Crystal & Case & Functional & Remark & Dissociation energy at 0 K [eV] \\
\hline
the gas-phase dissociation MoO2Cl(OtBu)⁺ → MoOCl(OtBu) + O⁺ & - & ωB97M-V//ωB97X-D3(BJ) & not checked against measurements & 9.81 \\
the gas-phase dissociation C2F5Cl⁺ → CF3CFCl⁺ + F & parent molecule: chloropentafluoroethane & ωB97M-V//ωB97X-D3(BJ) & not checked against measurements & 1.98 \\
the gas-phase dissociation SiHClBr2⁺ → SiHBr2⁺ + Cl & - & ωB97M-V//ωB97X-D3(BJ) & not checked against measurements & 1.85 \\
gas-phase fragmentation of the TeBr(NH₂)⁻ anion to TeBr⁻ and neutral NH₂ & - & ωB97M-V//ωB97X-D3(BJ) & not checked against measurements & 1.53 \\
gas-phase dissociation InF3(OMe2)⁺ (in loosely held pieces) → InF2(OMe2) + F⁺ & - & ωB97M-V//ωB97X-D3(BJ) & not checked against measurements & 11.74 \\
the gas-phase dissociation Co(CO)2(NO)(CNMe)⁻ → Co(CO)2(NO) + CNMe⁻ (as loosely held pieces) & CNMe: methyl isocyanide & ωB97M-V//ωB97X-D3(BJ) & not checked against measurements; spin-contaminated & 2.07 \\
gas-phase dissociation CuCp(PH3)⁺ → Cu(PH3)⁺ + Cp & - & ωB97M-V//ωB97X-D3(BJ) & not checked against measurements & 2.16 \\
gas-phase dissociation HfCp2Me⁺ → HfCpMe⁺ + Cp & - & ωB97M-V//ωB97X-D3(BJ) & not checked against measurements & 5.21 \\
gas-phase fragmentation [CH₂BrI]⁺ (rearranged structure) → [CHBrI]⁺ + H & - & ωB97M-V//ωB97X-D3(BJ) & not checked against measurements & 2.57 \\
breakup of the free negative ion SnCl₂I⁻ into SnClI⁻ and Cl fragments & - & ωB97M-V//ωB97X-D3(BJ) & not checked against measurements & 4.24 \\
gas-phase dissociation Ir(allyl)2⁻ → Ir(allyl)⁻ + allyl & - & ωB97M-V//ωB97X-D3(BJ) & not checked against measurements & 4.33 \\
gas-phase dissociation Mo(cod)(CO)⁻ → Mo(CO)⁻ + cod & cod: 1,5-cyclooctadiene & ωB97M-V//ωB97X-D3(BJ) & not checked against measurements; a ground state's spin is unsure; spin-contaminated & 2.68 \\